- GaTeSiAs, sheet: HSE06+D3 computed smallest direct gap 1.963 eV
- GeP, two-dimensional (2D) nanosheet, parallel-stacked bilayer with P directly above non-interfacial P: HSE06+D3 computed smallest direct gap 2.551 eV, binding energy of the two layers 0.199 J/m²
- Sc$_{2}$Se$_{3}$, two-dimensional (2D) nanosheet, parallel bilayer, Se-on-Se stacking: N12-SX computed smallest direct gap 2.814 eV
- SrH2S2, sheet: rVV10 computed smallest direct gap 3.745 eV
- ZnPbSe$_{2}$, two-dimensional (2D) nanosheet: r²SCAN+rVV10 computed smallest direct gap 0.854 eV
- Ga$_{2}$Mg$_{2}$S$_{5}$, two-dimensional (2D) nanosheet, bilayer, 180° twist, S on top of S: HSE06+D3 computed smallest direct gap 2.488 eV, binding energy of the two layers 0.146 J/m²
- VSe$_{2}$H, two-dimensional (2D) nanosheet, 2L, θ = 180°, Se atop H: HISS computed smallest direct gap 2.838 eV
- BSe, sheet, two layers, turned 180°, Se over B: rVV10 computed smallest direct gap 2.890 eV
- Te$_{2}$Se, two-dimensional (2D) nanosheet, 2L, θ = 180°, Te atop Se: LDA computed smallest direct gap 0.555 eV
- Sb$_{2}$SSe$_{2}$, two-dimensional (2D) nanosheet, 2L, parallel, top-layer Se over bottom-layer S: HSE06+D3 computed smallest direct gap 0.717 eV, binding energy of the two layers 0.232 J/m²
- Po$_{3}$Bi$_{2}$, two-dimensional (2D) nanosheet, parallel bilayer, Po-on-Po stacking: rev-vdW-DF2 (remark: doubtful: the gap is so narrow that the bands may be crossed or inverted) computed smallest direct gap 0.444 eV
- In$_{2}$Ca$_{2}$S$_{5}$, two-dimensional (2D) nanosheet, parallel bilayer, S-on-S stacking: HSE06+D3 computed smallest direct gap 1.858 eV, binding energy of the two layers 0.122 J/m²
- LaFI$_{2}$, two-dimensional (2D) nanosheet, 2L, θ = 180°, I atop La: HSE12 computed smallest direct gap 4.129 eV
- NbS$_{2}$H, two-dimensional (2D) nanosheet, bilayer, 180° twist, S on top of S: HSE03 computed smallest direct gap 3.064 eV
- NiO2, sheet, two layers, parallel, O over Ni: LDA computed smallest direct gap 1.337 eV
- PbAt$_{2}$, two-dimensional (2D) nanosheet, 2L, parallel, top-layer At over bottom-layer Pb: PBEsol+SOC computed smallest direct gap 0.818 eV